Within r²SCAN, Mg on Si's site next to interstitial O in beta-Si3N4 (P63/m) (remark: Mg_Si–O_i can rearrange into a lower defect) is found to have a (−/2−) defect level above the top of the valence band of 1.16 eV. Se on S's site in RuSbS (P21/c) was studied in HSE (remark: further charges may be stable), where its (0/2−) defect level above the top of the valence band equals 1.50 eV and its (0/2−) defect level below the bottom of the conduction band equals 0.05 eV. The point defect Cl_{Se} in CsAs2Se3 (Pnma, No. 62) (4c site (0.09, 0.25, 0.59)) was studied in DD-RSH-CAM, where its (+/0) defect level above the top of the valence band equals 1.51 eV, its (+/0) defect level below the bottom of the conduction band equals 0.84 eV, its (0/−) defect level above the top of the valence band equals 1.52 eV and its (0/−) defect level below the bottom of the conduction band equals 0.83 eV. Within HSE, V on Nb's site in monoclinic AlNbO4 (C2/m) is found to have a (0/−) defect level above the top of the valence band of 3.07 eV and a (0/−) defect level below the bottom of the conduction band of 2.05 eV. The point defect In_{i} in calcite-type InBO3 (R-3c, No. 167) was studied in HSE (remark: further charges may be stable), where its (3+/2+) defect level above the top of the valence band equals 3.11 eV, its (3+/2+) defect level below the bottom of the conduction band equals 1.59 eV, its (2+/+) defect level above the top of the valence band equals 3.18 eV and its (2+/+) defect level below the bottom of the conduction band equals 1.52 eV. The point defect Al_{Mg} in HgMg3O4 (Cmmm, No. 65) (Wyck. 2a, frac. coords. 0 0 0) was studied in HSE, where its (+/0) defect level above the top of the valence band equals 2.15 eV and its (+/0) defect level below the bottom of the conduction band equals 0.00 eV. Within r2SCAN with HSE06 band edges, the point defect Ga_{Ge} in AlCuGeS4 (I-4, No. 82) (remark: further charges may be stable) is found to have a (0/−) defect level above the top of the valence band of 0.66 eV and a (0/−) defect level below the bottom of the conduction band of 2.31 eV. The point defect Ru_{Ge} in Ge was studied in r2SCAN with HSE06 band edges (remark: further charges may be stable), where its (0/−) defect level above the top of the valence band equals 0.54 eV and its (0/−) defect level below the bottom of the conduction band equals 0.23 eV. Within PBE0, the (Ag_{Zn}–Al_{Zn}) defect complex in ZnO is found to have a (+/0) defect level above the top of the valence band of 1.08 eV. The point defect Sc_{Ti} in rutile TiO2 (P42/mnm, No. 136) was studied in DD-RSH-CAM, where its (+/−) defect level above the top of the valence band equals 0.63 eV and its (+/−) defect level below the bottom of the conduction band equals 3.44 eV. The (Al_{Ge}–Va_{O}) defect complex in quartz-type GeO2 was studied in r²SCAN (remark: a lower state of Al_Ge–v_O(+2) may be missing), where its (2+/+) defect level above the top of the valence band equals -0.23 eV. Within r2SCAN with HSE06 band edges, the point defect Co_{Sc} in ScCoSm2O6 (P21/c, No. 14) (remark: 4f levels left out) is found to have a (0/−) defect level above the top of the valence band of 2.04 eV, a (0/−) defect level below the bottom of the conduction band of 2.26 eV, a (−/2−) defect level above the top of the valence band of 3.60 eV and a (−/2−) defect level below the bottom of the conduction band of 0.70 eV. Mg on Ga's site in AgGaSiSe4 (I-4) was studied in HSE, where its (0/−) defect level above the top of the valence band equals 0.14 eV and its (0/−) defect level below the bottom of the conduction band equals 2.50 eV. Within r2SCAN+rVV10 with HSE06 band edges, the point defect N_{S} in SnCdAg2SeS3 (Cm, No. 8) (Wyck. 2a, frac. coords. 0.86 0 0.72) is found to have a (0/−) defect level above the top of the valence band of 0.75 eV and a (0/−) defect level below the bottom of the conduction band of 0.38 eV. Within r2SCAN with HSE06 band edges, the point defect N_{O} in Sc2TeO6 (P42/mnm, No. 136) (8j site at (0.31, 0.31, 0.35)) is found to have a (+/0) defect level above the top of the valence band of 0.81 eV, a (+/0) defect level below the bottom of the conduction band of 3.54 eV, a (0/−) defect level above the top of the valence band of 2.16 eV and a (0/−) defect level below the bottom of the conduction band of 2.19 eV. The point defect Nb_{Mo} in MoZnTeO6 (P21212, No. 18) was studied in HSE, where its (+/−) defect level above the top of the valence band equals 1.57 eV and its (+/−) defect level below the bottom of the conduction band equals 2.56 eV.